Crystal	System	Theory	Remark	Result
Si(110), with one H on each top Si atom	reaction Si-H* + Si3H8 → Si-SiH2(SiH3)* + SiH4, 1.25 nm² cell, gas at 10 Pa	transition-state theory on r2SCAN+rVV10	this method missed its lab check on sticking probabilities; with estimated vibrations	log10 of the prefactor of the reaction from the adsorbed state in s⁻¹ (250 °C) 11.6; log10 of the rate constant of the reaction from the adsorbed state in s⁻¹ (250 °C) -11.1
pristine Co(0001)	reaction CoCp(CO)2 → Co(C5H5)(CO)* + CO* (CoCp(CO)2 = dicarbonyl(cyclopentadienyl)cobalt) at a full inhibitor layer of acetylacetone (enol) (bound by Hacac → C5H7O2* + ½ H2; 2.7 per nm²), less one molecule per cell,, A = 1.47 nm² per cell	rev-vdW-DF2//r2SCAN+rVV10	not checked against measurements; from a constrained structure, not a true saddle	transition-state energy (relative to the separated reactants) -1.75 eV; activation barrier (from the adsorbed state) 0.36 eV; shift of the transition-state energy by the inhibitor (inhibited less uninhibited surface, each at its best site) 0.65 eV
(2×2) oxygen-covered Ru(0001) surface (¼ ML in threefold hcp sites)	tetrakis(dimethylamido)hafnium adsorbed on a full inhibitor layer of aniline (bound by aniline → C6H6N* + ½ H2; 4.0 per nm²), A = 1.76 nm² per cell	transition-state theory on r2SCAN+rVV10	not checked against measurements; with estimated vibrations	log10 of the rate constant of molecular desorption in s⁻¹ (150 °C) 11.9
TiN(111) covered by a complete O layer continuing the N sublattice, with H on one third of the O atoms	reaction O-H* + Hf(OiPr)4 → O-Hf(OiPr)3* + iPrOH (Hf(OiPr)4 = tetraisopropoxohafnium), 10 Pa gas pressure, 1.62 nm² cell	transition-state theory on rev-vdW-DF2//r2SCAN+rVV10	this method missed its lab check on sticking probabilities; a lower path may exist	log10 of the net rate per site in s⁻¹, ignoring competing reactions (150 °C) 3.1; log10 of the net rate per site in s⁻¹, ignoring competing reactions (250 °C) 4.0; log10 of the net rate per site in s⁻¹, ignoring competing reactions (350 °C) 4.0; log10 of the net rate per site in s⁻¹, ignoring competing reactions (450 °C) 4.0
a-HfO2 with an OH site density of 6.7 sites/nm²	reaction C6H15Si* + H2O → C6H16OSi + H* at a full inhibitor layer of butyl(dimethylamino)dimethylsilane (bound by SiMe2(nBu)(NMe2) + H* → SiC6H15* + C2H7N; 2.5 per nm²), 10 Pa gas pressure, 1.19 nm² cell	transition-state theory on ωB97M-V//r2SCAN+rVV10	r2SCAN+rVV10 missed its lab check on layers' densities and losses; one patch of a glass that a learned potential made; the saddle may be that of another motion; with estimated vibrations	log10 of the rate constant of the reaction from the adsorbed state in s⁻¹ (250 °C) 1.7
β-Si3N4(0001) with 6.0 OH and 6.0 NH per nm², carrying the product of O-H* + Ru(cymene)(chd) → O-Ru(cymene)(chd·H)*	reaction Ru(cymene)(chd·H)* + H2 → RuH(cymene)(chd·H)* + H* (with that H on an atom that held the fragment), 1.50 nm² cell, gas at 10 Pa	transition-state theory on optB88-vdW//r2SCAN+rVV10	not checked against measurements; a by-product's leaving isn't counted; a lower path may exist; a product has no bond to the surface, and might desorb; other bonds change too; the product can fall back, so it assumes a further step that takes 1 s; the slab has a lower form; with estimated vibrations	log10 of the net rate per site in s⁻¹, ignoring competing reactions (150 °C) -7.7; log10 of the net rate per site in s⁻¹, ignoring competing reactions (250 °C) -6.0; log10 of the net rate per site in s⁻¹, ignoring competing reactions (350 °C) -6.4; log10 of the net rate per site in s⁻¹, ignoring competing reactions (450 °C) -6.8
pristine Mo(110)	reaction [O]* + Mo(cht)(CO)3 → [O]Mo(cht)(CO)2* + CO (Mo(cht)(CO)3 = tricarbonyl(cycloheptatriene)molybdenum) at a full inhibitor layer of acetic acid (bound by AcOH → C2H3O* + O* + ½ H2; 3.9 per nm²), 10 Pa gas pressure, 1.54 nm² cell	transition-state theory on r2SCAN+rVV10	not checked against measurements; a spectator ligand has slipped on or left its metal; from a constrained structure, not a true saddle; with estimated vibrations	log10 of the net rate per site in s⁻¹, ignoring competing reactions (150 °C) -10.6; log10 of the net rate per site in s⁻¹, ignoring competing reactions (250 °C) -8.5; log10 of the net rate per site in s⁻¹, ignoring competing reactions (350 °C) -7.3
a-MoO3 with 4.1 OH/nm² (Mo native oxide model)	reaction C4H9S* + H2 → BuSH + H* at a full inhibitor layer of butanethiol (bound by BuSH + OH* → C4H9S* + H2O; 4.1 per nm²), 10 Pa gas pressure, 1.46 nm² cell	transition-state theory on optB88-vdW//r2SCAN+rVV10	r2SCAN+rVV10 missed its lab check on layers' densities and losses; a lower path may exist; one patch of a glass that a learned potential made; the loss may only thin the layer	log10 of the net rate per site in s⁻¹, ignoring competing reactions (150 °C) -13.7; log10 of the net rate per site in s⁻¹, ignoring competing reactions (250 °C) -10.5; log10 of the net rate per site in s⁻¹, ignoring competing reactions (350 °C) -8.4; log10 of the net rate per site in s⁻¹, ignoring competing reactions (450 °C) -6.9